Computed values

- bare Cr2O3(01-12) surface, reaction Cr(CH3COO)* + CH3COOH(g) → Cr(CH3COO)2* + H* (on O) at a top Cr atom (originally bonded to 5 O), 1.32 nm² cell: ωB97M-V//r2SCAN+rVV10 (remark: not checked against measurements; a state may be metastable) reaction energy of the ligand uptake step -2.31 eV
- ZnF2(110), reaction Zn* + F* + Hdmae(g) → Zn(dmae)* + HF(g) (dmae = 2-dimethylaminoethoxide) at a top Zn atom (originally bonded to 5 F), 1.65 nm² cell: r2SCAN+rVV10 (remark: not checked against measurements) reaction energy of the ligand uptake step -1.21 eV
- amorphous HfOF2, reaction HfBr3* + F* + HBr(g) → HfBr4* + HF(g) at a top Hf atom (originally bonded to 6 F), 1.39 nm² cell: HSE06-D3(BJ)//r2SCAN+rVV10 (remark: not checked against measurements; a state may be metastable; one site of one small amorphous model) reaction energy of the ligand uptake step 0.53 eV
- a-SiO2 with 1.4 free OH/nm², reaction Si(CF3COO)3* + CF3COOH(g) → Si(CF3COO)4* + H* (on O) at a top Si atom (originally bonded to 4 O), 1.45 nm² cell: HSE06-D3(BJ)//r2SCAN+rVV10 (remark: not checked against measurements; a state is an ion pair, not a neutral adsorbed molecule; a state may be metastable; another Si also takes a fifth neighbour, which the equation doesn't show; crowded by its periodic images; one patch of a glass that a learned potential made; the site is in a strained three-membered ring; the surface is metastable, as it has a lower form) reaction energy of the ligand uptake step -0.75 eV
- CuBr (110) surface, reaction Cu* + pyridine(g) → Cu(py)* (py = pyridine) at a top Cu atom (originally bonded to 3 Br), 1.78 nm² cell: r2SCAN+rVV10 (remark: not checked against measurements; the whole slab distorted, so it may not be the real surface) reaction energy of the ligand uptake step -1.14 eV
- α-Al2O3 (0001), clean surface, reaction AlCl3(PEt3)* + PEt3(g) → AlCl3(PEt3)2* at a top Al atom (originally bonded to 3 O), 1.37 nm² cell: RPBE//r2SCAN+rVV10 (remark: not checked against measurements; a state may be metastable; crowded by its periodic images) reaction energy of the ligand uptake step 0.78 eV
- MnCl2 (10-14) surface, reaction Mn* + N2H4(g) → Mn(N2H4)* at a top Mn atom (originally bonded to 5 Cl), 1.58 nm² cell: HSE06-D3(BJ)//r2SCAN+rVV10 (remark: not checked against measurements) reaction energy of the ligand uptake step -1.07 eV
- β-ZrF4(100), reaction Zr* + DME(g) → Zr(DME)* (DME = 1,2-dimethoxyethane) at a top Zr atom (originally bonded to 6 F), 1.54 nm² cell: ωB97M-V//r2SCAN+rVV10 (remark: not checked against measurements) reaction energy of the ligand uptake step -1.90 eV
- LaF3(0001), reaction La(NH2)* + F* + NH3(g) → La(NH2)2* + HF(g) at a top La atom (originally bonded to 9 F), 1.33 nm² cell: rev-vdW-DF2//r2SCAN+rVV10 (remark: not checked against measurements; a state may be metastable) reaction energy of the ligand uptake step 1.63 eV
- fluorinated monoclinic HfO2(-111), with 18.3 F per nm², reaction HfH* + F* + H2(g) → HfH2* + HF(g) at a top Hf atom (originally bonded to 6 F; already out on the surface, 6.3 Å from its lattice site), in a rebuilt form of the surface, 1.31 nm² cell: rev-vdW-DF2//r2SCAN+rVV10 (remark: not checked against measurements; includes a rearrangement of the surface; the surface has many rebuilt forms, and lower ones may exist; the surface is metastable, as it has a lower form) reaction energy of the ligand uptake step 1.99 eV
- non-crystalline GaF3, reaction Ga(HCOO)2* + F* + HCOOH(g) → Ga(HCOO)3* + HF(g) at a top Ga atom (originally bonded to 5 F), 1.39 nm² cell: ωB97M-V//r2SCAN+rVV10 (remark: not checked against measurements; one site of one small amorphous model) reaction energy of the ligand uptake step 0.03 eV
- HfF4 (-111) surface, reaction Hf(OCH3)2* + F* + CH3OH(g) → Hf(OCH3)3* + HF(g) at a top Hf atom (originally bonded to 6 F), 1.78 nm² cell: HSE06-D3(BJ)//r2SCAN+rVV10 (remark: not checked against measurements; a state may be metastable) reaction energy of the ligand uptake step 0.23 eV
- CoF2 (110) surface, reaction Co* + F* + HCl(g) → CoCl* + HF(g) at a top Co atom (originally bonded to 5 F), 1.25 nm² cell: r2SCAN+rVV10 (remark: not checked against measurements) reaction energy of the ligand uptake step -0.46 eV
- InF3(01-12), reaction In(dmae)* + F* + Hdmae(g) → In(dmae)2* + HF(g) (dmae = 2-dimethylaminoethoxide) at a top In atom (originally bonded to 6 F), 1.17 nm² cell: rev-vdW-DF2//r2SCAN+rVV10 (remark: not checked against measurements) reaction energy of the ligand uptake step -0.37 eV
- CrF3(01-12) at its fivefold site, reaction Cr* + F* + CH4(g) → Cr(CH3)* + HF(g) at a top Cr atom (originally bonded to 5 F), 1.27 nm² cell: r2SCAN+rVV10 (remark: not checked against measurements) reaction energy of the ligand uptake step 2.06 eV
- CaF2 (111) surface, reaction Ca* + F* + H2(g) → CaH* + HF(g) at a top Ca atom (originally bonded to 7 F), 1.52 nm² cell: RPBE//r2SCAN+rVV10 (remark: not checked against measurements) reaction energy of the ligand uptake step 2.31 eV